| Compound | System | Method | Remark | Thermodynamic transition level ε(+1/-1) relative to the valence band maximum of amorphous La2O3 [eV] |
|---|---|---|---|---|
| interstitial-type H defect near the boundary of non-crystalline La2O3 on non-crystalline SiO2 | at a depth of 4.0 Å in amorphous La2O3 from interface 1, bonded to 1 La + 1 O for q = +1 and to 3 La for q = -1 | HISS | one site in one model; includes a wider rearrangement of the stack; the same calculation in HSE06 missed its lab check | 3.89 |